{"formula": "Ba2CrO4", "sg": "Pnma", "xc": "HSE06", "calculated E_g^dir [eV]": 3.27}
{"formula": "TlBiCuCl6", "sg": "C2", "xc": "HSE06", "calculated E_g^dir [eV]": 2.23, "calculated band gap with SOC [eV]": 2.16}